Calculations on a vacancy of Si next to a vacancy of Si in 4H-SiC (space group P63mc) (on the quasi-cubic site of Si and the quasi-cubic site of Si, net spin 3 μB at charge -1 and 4 μB at charge -2) with HISS (remark: the same atoms are lower as another defect; the spin is unsure; the pair isn't bound at some charges; one vibration describes it poorly; from an extrapolated curve; such values missed their lab check) yield a Huang–Rhys factor for lattice relaxation after the charge-state change -1 → -2, evaluated in charge state -2 of 20.
With DFT (r2SCAN), we obtain for a Co interstitial (Co_i) in baddeleyite-type hafnium(IV) oxide (overall spin moment 0 μB when the defect charge is -1, 1 μB when it is -2) (remark: a lower electronic state was found; one charge is never the lowest (negative U); one vibration describes it poorly; one charge would lose its carrier to a band; such values missed their lab check) a Huang–Rhys factor for lattice relaxation after the charge-state change -2 → -1, evaluated in charge state -1 of 79, an effective vibrational quantum ħΩ at charge -1 along the generalized coordinate Q between charge states -1 and -2 of 40 meV and an effective vibrational quantum ħΩ at charge -2 along the generalized coordinate Q between charge states -1 and -2 of 26 meV.
With DFT (r2SCAN), we obtain for interstitial As in diamond cubic Si (space group Fd-3m) (net spin 1 μB at charge 0 and 0 μB at charge -1) (remark: one vibration describes it poorly; such values missed their lab check) a Huang–Rhys factor for lattice relaxation after the charge-state change -1 → 0, evaluated in charge state 0 of 11, an effective vibrational quantum ħΩ at charge 0 along the generalized coordinate Q between charge states 0 and -1 of 9 meV, a Huang–Rhys factor for lattice relaxation after the charge-state change 0 → -1, evaluated in charge state -1 of 11 and an effective vibrational quantum ħΩ at charge -1 along the generalized coordinate Q between charge states 0 and -1 of 10 meV.
With DFT (r2SCAN), we obtain for P on O's site in MgO (space group Fm-3m) (net spin 1 μB at charge +2 and 2 μB at charge +1) (remark: one charge is never the lowest (negative U); a lower electronic state was found; one vibration describes it poorly; such values missed their lab check) a Huang–Rhys factor for lattice relaxation after the charge-state change +1 → +2, evaluated in charge state +2 of 17, an effective vibrational quantum ħΩ at charge +2 along the generalized coordinate Q between charge states +2 and +1 of 62 meV, a Huang–Rhys factor for lattice relaxation after the charge-state change +2 → +1, evaluated in charge state +1 of 82, an effective vibrational quantum ħΩ at charge +1 along the generalized coordinate Q between charge states +2 and +1 of 37 meV and a photoluminescence linewidth at 0 K for recombination of a conduction-band electron with the defect in charge state +2 of 0.70 eV.
Calculations on P incorporated on the O sublattice (PO) in indium gallium zinc oxide (space group P2/m) (cations ordered, O site, first shell of 2 Ga + 2 Zn with mean distance 2.03 Å, m_tot = 0 μB at q = +1 and 1 μB at q = 0, metastable (not lowest-energy) state at q = +1) with DD-r2SCAN (remark: one charge is never the lowest (negative U); one vibration describes it poorly; such values missed their lab check) yield a Huang–Rhys factor for lattice relaxation after the charge-state change 0 → +1, evaluated in charge state +1 of 40, an effective vibrational quantum ħΩ at charge +1 along the generalized coordinate Q between charge states +1 and 0 of 34 meV, an effective vibrational quantum ħΩ at charge 0 along the generalized coordinate Q between charge states +1 and 0 of 22 meV and an emission FWHM at 0 K for hole capture in charge state 0 of 0.34 eV.
Calculations on Y on Si's site in zinc-blende SiGe (space group F-43m) (an ordered alloy, net spin 0 μB at charge +1 and 1 μB at charge 0) with hybrid DFT (HSE06) (remark: one vibration describes it poorly; such values missed their lab check) yield a Huang–Rhys factor for lattice relaxation after the charge-state change 0 → +1, evaluated in charge state +1 of 40, an effective vibrational quantum ħΩ at charge +1 along the generalized coordinate Q between charge states +1 and 0 of 9 meV, a Huang–Rhys factor for lattice relaxation after the charge-state change +1 → 0, evaluated in charge state 0 of 27, an effective vibrational quantum ħΩ at charge 0 along the generalized coordinate Q between charge states +1 and 0 of 7 meV and a photoluminescence linewidth at 0 K for recombination of a conduction-band electron with the defect in charge state +1 of 0.03 eV.
Calculations on Mg incorporated on the Si sublattice (MgSi) in α-quartz silicon(IV) oxide (overall spin moment 0 μB when the defect charge is 0, 1 μB when it is -1) with HISS (remark: it has rearranged away from the named sites; a lower electronic state was found; one vibration describes it poorly; such values missed their lab check) yield a Huang–Rhys factor for lattice relaxation after the charge-state change -1 → 0, evaluated in charge state 0 of 62, an effective vibrational quantum ħΩ at charge 0 along the generalized coordinate Q between charge states 0 and -1 of 50 meV, a Huang–Rhys factor for lattice relaxation after the charge-state change 0 → -1, evaluated in charge state -1 of 210 and an effective vibrational quantum ħΩ at charge -1 along the generalized coordinate Q between charge states 0 and -1 of 28 meV.
Calculations on Se incorporated on the O sublattice (SeO) in α-aluminum(III) oxide (overall spin moment 0 μB when the defect charge is +2, 1 μB when it is +1) with DFT (r2SCAN) (remark: one charge is never the lowest (negative U); a lower electronic state was found; one vibration describes it poorly; such values missed their lab check) yield a Huang–Rhys factor for lattice relaxation after the charge-state change +1 → +2, evaluated in charge state +2 of 43, an effective vibrational quantum ħΩ at charge +2 along the generalized coordinate Q between charge states +2 and +1 of 34 meV, a Huang–Rhys factor for lattice relaxation after the charge-state change +2 → +1, evaluated in charge state +1 of 89, an effective vibrational quantum ħΩ at charge +1 along the generalized coordinate Q between charge states +2 and +1 of 26 meV and a photoluminescence linewidth at 0 K for recombination of a conduction-band electron with the defect in charge state +2 of 0.68 eV.
With DD-r2SCAN, we obtain for Ge on N's site in beta-Si3N4 (space group P63/m) (on the N site with 3 Si neighbours at a mean 1.74 Å, net spin 1 μB at charge 0 and 0 μB at charge -1, in a metastable form at charge 0) (remark: one charge is never the lowest (negative U); it has rearranged away from the named sites; one vibration describes it poorly; such values missed their lab check) a Huang–Rhys factor for lattice relaxation after the charge-state change -1 → 0, evaluated in charge state 0 of 63, an effective vibrational quantum ħΩ at charge 0 along the generalized coordinate Q between charge states 0 and -1 of 15 meV, a Huang–Rhys factor for lattice relaxation after the charge-state change 0 → -1, evaluated in charge state -1 of 66, an effective vibrational quantum ħΩ at charge -1 along the generalized coordinate Q between charge states 0 and -1 of 18 meV, a photoluminescence linewidth at 0 K for recombination of a conduction-band electron with the defect in charge state 0 of 0.47 eV and an emission FWHM at 0 K for hole capture in charge state -1 of 0.43 eV.
With HISS, we obtain for a H interstitial (H_i) in hafnium(IV) silicate (space group I41/amd) (overall spin moment 0 μB when the defect charge is +1, 1 μB when it is 0) (remark: one charge is never the lowest (negative U); one vibration describes it poorly; such values missed their lab check) a Huang–Rhys factor for lattice relaxation after the charge-state change 0 → +1, evaluated in charge state +1 of 50, an effective vibrational quantum ħΩ at charge +1 along the generalized coordinate Q between charge states +1 and 0 of 100 meV, a Huang–Rhys factor for lattice relaxation after the charge-state change +1 → 0, evaluated in charge state 0 of 26, an effective vibrational quantum ħΩ at charge 0 along the generalized coordinate Q between charge states +1 and 0 of 45 meV and an emission FWHM at 0 K for hole capture in charge state 0 of 0.73 eV.
With DD-r2SCAN, we obtain for F incorporated on the N sublattice (FN) in wurtzite gallium mononitride (space group P63mc) (overall spin moment 0 μB when the defect charge is +2, 1 μB when it is +1) (remark: one charge is never the lowest (negative U); one vibration describes it poorly; from an extrapolated curve; such values missed their lab check) a Huang–Rhys factor for lattice relaxation after the charge-state change +2 → +1, evaluated in charge state +1 of 31.
With hybrid DFT (HSE06), we obtain for Re incorporated on the Zr sublattice (ReZr) in monoclinic zirconium(IV) oxide (space group P21/c) (overall spin moment 1 μB when the defect charge is -2, 0 μB when it is -3) (remark: one charge is never the lowest (negative U); the spin is unsure; one vibration describes it poorly; such values missed their lab check) a Huang–Rhys factor for lattice relaxation after the charge-state change -3 → -2, evaluated in charge state -2 of 42, an effective vibrational quantum ħΩ at charge -2 along the generalized coordinate Q between charge states -2 and -3 of 19 meV, a Huang–Rhys factor for lattice relaxation after the charge-state change -2 → -3, evaluated in charge state -3 of 37 and an effective vibrational quantum ħΩ at charge -3 along the generalized coordinate Q between charge states -2 and -3 of 23 meV.
Calculations on antisite N on the Al sublattice (NAl) in w-aluminium nitride (overall spin moment 1 μB when the defect charge is +1, 0 μB when it is 0) with DFT (r2SCAN) (remark: one vibration describes it poorly; such values missed their lab check) yield a Huang–Rhys factor for lattice relaxation after the charge-state change 0 → +1, evaluated in charge state +1 of 23, an effective vibrational quantum ħΩ at charge +1 along the generalized coordinate Q between charge states +1 and 0 of 59 meV, a Huang–Rhys factor for lattice relaxation after the charge-state change +1 → 0, evaluated in charge state 0 of 12 and an effective vibrational quantum ħΩ at charge 0 along the generalized coordinate Q between charge states +1 and 0 of 67 meV.
With HISS, we obtain for O incorporated on the P sublattice (OP) in 3C-gallium monophosphide (overall spin moment 1 μB when the defect charge is 0, 0 μB when it is -1) (remark: one vibration describes it poorly; such values missed their lab check) a Huang–Rhys factor for lattice relaxation after the charge-state change -1 → 0, evaluated in charge state 0 of 79, an effective vibrational quantum ħΩ at charge 0 along the generalized coordinate Q between charge states 0 and -1 of 16 meV, a Huang–Rhys factor for lattice relaxation after the charge-state change 0 → -1, evaluated in charge state -1 of 25, an effective vibrational quantum ħΩ at charge -1 along the generalized coordinate Q between charge states 0 and -1 of 20 meV and an emission FWHM at 0 K for hole capture in charge state -1 of 0.22 eV.
Calculations on Si on Ga's site next to a vacancy of As in zinc-blende GaAs (space group F-43m) (net spin 0 μB at charge +2 and 1 μB at charge +1, in a metastable form at charge +2) with DFT (r2SCAN) (remark: one charge is never the lowest (negative U); the pair isn't bound at some charges; one vibration describes it poorly; such values missed their lab check) yield a Huang–Rhys factor for lattice relaxation after the charge-state change +1 → +2, evaluated in charge state +2 of 70, an effective vibrational quantum ħΩ at charge +2 along the generalized coordinate Q between charge states +2 and +1 of 10 meV, a Huang–Rhys factor for lattice relaxation after the charge-state change +2 → +1, evaluated in charge state +1 of 35, an effective vibrational quantum ħΩ at charge +1 along the generalized coordinate Q between charge states +2 and +1 of 10 meV and a photoluminescence linewidth at 0 K for recombination of a conduction-band electron with the defect in charge state +2 of 0.09 eV.
Calculations on the Si vacancy (VSi) in sinoite (disilicon dinitride oxide) (spin-polarized, total moment 0 μB at charge state 0 and 1 μB at charge state -1, not the lowest-energy structure but a metastable one at charge state 0) with HISS (remark: a lower electronic state was found; one charge is never the lowest (negative U); one vibration describes it poorly; such values missed their lab check) yield a Huang–Rhys factor for lattice relaxation after the charge-state change -1 → 0, evaluated in charge state 0 of 56, an effective vibrational quantum ħΩ at charge 0 along the generalized coordinate Q between charge states 0 and -1 of 34 meV, a Huang–Rhys factor for lattice relaxation after the charge-state change 0 → -1, evaluated in charge state -1 of 40 and an effective vibrational quantum ħΩ at charge -1 along the generalized coordinate Q between charge states 0 and -1 of 68 meV.